Simulation summary

1. Pt5Rh (P-62m, #189): HSE06 (remark: doubtful) DOS within ~0.2 eV of E_F 0.818 states/eV per atom
2. MgPt2Sn (I4/mmm, #139): r2SCAN+SOC DOS within ~0.2 eV of E_F 0.359 states/eV per atom, average Fermi velocity 9.267 10⁵ m/s
3. Au4Li (I4/mmm, #139), on the lattice of Au4Cu: HSE06 DOS within ~0.2 eV of E_F 0.253 states/eV per atom
4. RhZn (Pm-3m, #221), on the lattice of RhAl: r2SCAN DOS within ~0.2 eV of E_F 0.573 states/eV per atom, average Fermi velocity 6.121 10⁵ m/s, directionally averaged bare plasma frequency 7.335 eV, ⟨ρλ⟩ (orientational average) 7.311 10⁻¹⁶ Ω m²
5. PdPt7Ge2 (Cm, #8): optB88-vdW (remark: doubtful) DOS within ~0.2 eV of E_F 0.604 states/eV per atom
6. VAg2 (Cmcm, #63): v2-sregTM (remark: not the ground state) DOS within ~0.2 eV of E_F 0.706 states/eV per atom, spin polarization P close to the Fermi level 38.91 %, largest atomic spin magnetic moment 1.615 Bohr magnetons
7. P2SSe2 (R-3m, #166), on the lattice of As2SSe2: rVV10 DOS within ~0.2 eV of E_F 0.099 states/eV per atom
8. NiCuPb2 (P-3m1), on the lattice of NiCuSb2: PBEsol DOS within ~0.2 eV of E_F 0.457 states/eV per atom, average Fermi velocity 8.060 10⁵ m/s